{"formula": "Pd2InSb", "sg": "P-6m2", "xc": "r2SCAN+SOC", "N(E) within ~0.4 eV of E_F [states/eV per atom]": 0.465}